Calculated properties

According to r2SCAN+rVV10, bis(ethylcyclopentadienyl)ruthenium adsorbed on a full inhibitor layer of aniline (bound by aniline → C6H6N* + ½ H2; 2.0 per nm²), less one molecule per cell, on bare cobalt(0001) (supercell area of 1.47 nm²) has a closest approach of the molecule's H to any surface Co atom of 2.41 Å, a z(Ru, precursor) − z(top heavy atom, undisturbed layer) of 2.3 Å and a Bader net charge of the adsorbate of -0.11 e.
According to r2SCAN+rVV10, bis(cyclopentadienyl)ruthenium adsorbed on wurtzite CoO(0001) with 5.7 bridging OH per nm² (a model of cobalt's native oxide) (1.40 nm² cell) has a closest approach of the molecule's H to any surface Co atom of 2.62 Å and a Bader net charge of the adsorbate of -0.02 e.